DFT results

Crystal & System & Theory & Remark & log10[k(250 °C)/s⁻¹] for the adsorbed precursor state reacting \\
\hline
a-HfO2 (6.7 OH/nm²) & reaction O-[C3H9Si]* + Hf(OtBu)4 → O-Hf(OtBu)3* + [C3H9Si]OtBu (Hf(OtBu)4 = tetrakis(tert-butoxo)hafnium) at a full inhibitor layer of (dimethylamino)trimethylsilane (bound by SiMe3(NMe2) + H* → SiC3H9* + C2H7N; 2.5 per nm²), less one molecule per cell,, supercell area 1.19 nm², p_gas = 10 Pa & transition-state theory on rev-vdW-DF2//r2SCAN+rVV10 & not checked against measurements; an unconfirmed saddle; crowded by its periodic images; one patch of a glass that a learned potential made; with estimated vibrations & -10.5 \\
a-SiO2 (4.1 OH/nm²) & reaction O-H* + HfCp2Me2 → O-Hf(C5H5)2Me* + CH4 (HfCp2Me2 = bis(cyclopentadienyl)dimethylhafnium) at a full inhibitor layer of butylphosphonic acid (bound by BuPO3H2 + OH* → PC4H10O3* + H2O; 3.4 per nm²), less one molecule per cell,, supercell area 1.45 nm², p_gas = 10 Pa & transition-state theory on ωB97M-V//r2SCAN+rVV10 & not checked against measurements; a higher saddle may lie on the way; one patch of a glass that a learned potential made; the slab has a lower form; with estimated vibrations & 2.2 \\
amorphous Al2O3 with 7.2 OH per nm² & reaction O-H* + Mo(MeCp)(CO)2(NO) → O-Mo(CO)2(NO)* + MeCpH (Mo(MeCp)(CO)2(NO) = dicarbonyl(methylcyclopentadienyl)(nitrosyl)molybdenum) at a full inhibitor layer of acetic acid (bound by AcOH + OH* → C2H3O2* + H2O; 5.4 per nm²), 1.11 nm² cell, gas at 10 Pa & transition-state theory on optB88-vdW//r2SCAN+rVV10 & not checked against measurements; one patch of a glass that a learned potential made; the reference layer relaxed to a lower form; the slab has a lower form; with estimated vibrations & -16.0 \\
amorphous Si3N4 with 4.3×10¹⁴ cm⁻² NH2 and 4.3×10¹⁴ cm⁻² NH & reaction Ru(tmm)(CO)3 → Ru(tmm)(CO)2* + CO (Ru(tmm)(CO)3 = tricarbonyl(trimethylenemethane)ruthenium) at a full inhibitor layer of acetic acid (bound by AcOH + NH2* → C2H3O2* + NH3; 4.3 per nm²), supercell area 1.16 nm², p_gas = 10 Pa & transition-state theory on optB88-vdW//r2SCAN+rVV10 & not checked against measurements; a spectator ligand has slipped on or left its metal; from a constrained structure, not a true saddle; its edge-sharing tetrahedra may be unusually reactive; one patch of a glass that a learned potential made; the constraint may raise the top; the slab has a lower form; the true top may be higher; with estimated vibrations & -8.9 \\
bare W(110) slab & reaction [C5H14NSi]* + Hf(NMe2)4 → NMe2* + [C5H14NSi]Hf(NMe2)3* (Hf(NMe2)4 = tetrakis(dimethylamido)hafnium) at a full inhibitor layer of (dimethylamino)trimethylsilane (bound by SiMe3(NMe2) → SiC5H14N* + ½ H2; 2.0 per nm²), supercell area 1.48 nm², p_gas = 10 Pa & transition-state theory on rev-vdW-DF2//r2SCAN+rVV10 & not checked against measurements; with estimated vibrations & -14.4 \\